compound; system; theory; remark; result
low-cristobalite SiO2(101) carrying 4.9 single (Q³) SiOH groups per 100 Å²; reaction OH* + NH3 → NH2* + H2O (surface group's replacement), in-plane supercell area of 1.63 nm²; rev-vdW-DF2//r²SCAN+rVV10; "not checked against measurements; a higher saddle may lie on the way"; "activation energy from the adsorbed state 1.65 eV; ΔE_TS (vs. separated reactants) 0.95 eV; reverse barrier from the adsorbed products 1.23 eV"
H-terminated Si(111) (one H per surface Si atom); "etch step (*Si)2SiI2 → the surface without it + SiI2(g) (SiI2 leaving; once the site has reacted with 1 HI), simulation cell of 1.15 nm²"; r²SCAN+rVV10; "this method missed its lab check on barriers; the saddle may be that of another motion"; "activation energy 2.40 eV; ΔE_overall (maximum of later-state minus earlier-state energy, incl. desorption) 2.90 eV"